Calculated properties

| Crystal | Case | Theory | Remark | Result |
|---|---|---|---|---|
| gas-phase reaction GaCl2(NC4H8) → GaCl2 + NC4H8 | NC4H8: pyrrolidino | PBE0-D3(BJ) | - | Ga-N distance to the leaving ligand in the reactant 1.780 Å; total Wiberg-Mayer bond order to the leaving ligand 1.01; relaxed force constant of the bond that breaks 422 N/m; Bader charge on the leaving ligand in the reactant -0.46 e; electronic dissociation energy to unrelaxed fragments 314 kJ/mol |
| amorphous In-Ga-Zn oxide (In:Ga:Zn = 1:1:2) | O atom (bonded to 1 In and 3 Zn; 3.71 Å from the defect) at an O vacancy holding one H (charge +1; as H on metal; the missing O was bonded to 1 In and 3 Zn; nearest metals Zn at 1.8 Å, In at 2.1 Å, Zn at 2.3 Å, Zn at 2.5 Å and Zn at 3.6 Å) | LAK on r²SCAN geometries | such values missed their lab check; a learned potential made the glass | quadrupole coupling C_Q of ¹⁷O 2.75 MHz |
| reduced-density amorphous InGaZnO4 (ρ = 5.24 g cm⁻³) | In atom (neighbours O at 1.98, 2.06, 2.11 and 2.20 Å; nearest metal Ga at 3.34 Å; 4.55 Å from the defect) at an O vacancy (charge +1; the missing O was bonded to 2 Ga and 2 Zn; nearest metals Ga at 1.7 Å, Ga at 1.9 Å, Zn at 2.5 Å, Zn at 3.3 Å and Zn at 3.7 Å) | HSE06 on r²SCAN geometries | not checked against measurements; a learned potential made the glass; this method's Ga and In couplings were 30 to 70% too small in two measured radicals; the isotropic part lacks core polarization; this form is never the stable one in HSE06 | isotropic ¹¹⁵In hyperfine coupling 75.1 MHz; principal ¹¹⁵In hyperfine value (smallest in size) 72.2 MHz; principal ¹¹⁵In hyperfine value (middle in size) 72.7 MHz; principal ¹¹⁵In hyperfine value (largest in size) 80.2 MHz |
| amorphous-phase Ga2O3 | O atom (bonded to 3 Ga; 3.48 Å from the defect) at interstitial H (charge -1; as a hydroxyl; nearest metals Ga at 2.5 Å, Ga at 2.6 Å, Ga at 2.6 Å, Ga at 2.7 Å and Ga at 3.0 Å) | LAK on r²SCAN geometries | such values missed their lab check; a learned potential made the glass; metals trap two of the electrons, and in HSE06 such forms are almost never as stable as charge +1 | quadrupole coupling C_Q of ¹⁷O 5.26 MHz |
| the gas-phase reaction HfF4(NCMe) → HfF4 + MeCN | NCMe: acetonitrile | PBE0-D3(BJ) | not checked against measurements | bond dissociation enthalpy at 298 K 71.9 kJ/mol; reaction entropy at 298 K and 1 bar 129 J/(mol K) |
| hydroxylated α-Al2O3(0001) surface with 15.3 bridging OH groups per nm² | ordered monolayer of the silanetriol C11H26O4Si (O-H* + R-Si(OH)3 → O-Si(OH)2R* + H2O, R = 11-hydroxyundecyl), 5.11 × 10¹⁴ molecules/cm², 1 per cell | optB88-vdW on rev-vdW-DF2 geometries | not checked against measurements; the silanes aren't cross-linked | reaction energy per molecule (from the uncoated surface and the gas, negative if favourable) -1.33 eV |
| clean Co(0001) surface | reaction [C2H3O2]* + Hf(NMe2)4 → NMe2* + [C2H3O2]Hf(NMe2)3* (Hf(NMe2)4 = tetrakis(dimethylamido)hafnium) at a full inhibitor layer of acetic acid (bound by AcOH → C2H3O2* + ½ H2; 6.8 per nm²), supercell area 1.47 nm², p_gas = 10 Pa | transition-state theory on r²SCAN+rVV10 | not checked against measurements; from a constrained structure, not a true saddle; with estimated vibrations | log10 of the prefactor of the reaction from the adsorbed state in s⁻¹ (250 °C) 9.9; log10 of the rate constant of the reaction from the adsorbed state in s⁻¹ (250 °C) -18.0 |
| methylated amorphous SiO2 with 2.8 × 10¹⁴ Si-CH3/cm² and 1.4 × 10¹⁴ OH/cm² (SiOCH model) | reaction O-H* + Ru(EtCp)(NC4H4) → O-Ru(EtCp)* + pyrrole (Ru(EtCp)(NC4H4) = (ethylcyclopentadienyl)(pyrrolyl)ruthenium), supercell area 1.45 nm², p_gas = 10 Pa | transition-state theory on optB88-vdW//r²SCAN+rVV10 | r2SCAN+rVV10 missed its lab check on sticking probabilities; one patch of a glass that a learned potential made; the slab may have a lower form | log10 of the net rate per site in s⁻¹, ignoring competing reactions (150 °C) -6.0; log10 of the net rate per site in s⁻¹, ignoring competing reactions (250 °C) -4.1; log10 of the net rate per site in s⁻¹, ignoring competing reactions (350 °C) -2.9; log10 of the net rate per site in s⁻¹, ignoring competing reactions (450 °C) -2.2 |
| Ru(0001), with a full layer of H in fcc hollows | band of the up-and-down vibration of H bonded to three Ru (16 modes per cell), cell area 1.0 nm² | r²SCAN+rVV10 | such values missed their lab check in r2SCAN+rVV10 | harmonic wavenumber of the band's lowest mode 1169 cm-1; harmonic wavenumber of the band's highest mode 1206 cm-1 |
| polar orthorhombic (Pca21) Hf0.5Zr0.5O2 with Y on 6.25% of the cation sites and compensating vacancies on 1.56% of the O sites | film orientation (111), -1% biaxial strain, single quasi-random Hf15Zr15Y2O63 supercell, lowest unconstrained path located for switching 32 formula units | r²SCAN+rVV10 | - | volume per cation site (at the transition state) 33.56 Å³; calculated band gap (at the transition state) 4.2 eV |
| amorphous indium-gallium oxide (1:1 In:Ga) | Ga atom (with a share of the trapped electrons; neighbours O at 1.82, 1.86 and 1.90 Å; nearest metal In at 2.60 Å; 4.5 Å from the defect) at interstitial H (charge -1; as a hydroxyl; nearest metals Ga at 2.5 Å, In at 2.6 Å, In at 2.8 Å, In at 2.9 Å and In at 3.0 Å) | r2SCAN | a learned potential made the glass; metals trap two of the electrons, and in HSE06 such forms are almost never as stable as charge +1; includes a lasting rearrangement of the glass | gain of s electrons in the atom's sphere (relative to the same atom without the defect) 0.08 |
| decomposition of chemisorbed or physisorbed Al(C2H5)2F to surface-bound Al(C2H5)2 and F on Al/Rh-terminated RhAl(110) | - | harmonic transition-state theory on r²SCAN+rVV10//rev-vdW-DF2 | the same calculation in rev-vdW-DF2 missed its lab check on barriers | log10 of the forward rate constant in s⁻¹ (200 °C) 2.9; log10 of the forward rate constant in s⁻¹ (300 °C) 4.9; log10 of the forward rate constant in s⁻¹ (400 °C) 6.3; log10 of the backward rate constant in s⁻¹ (300 °C, per site at unit coverages) 11.1; log10 of the reaction probability per collision from the gas (300 °C) 0.0 |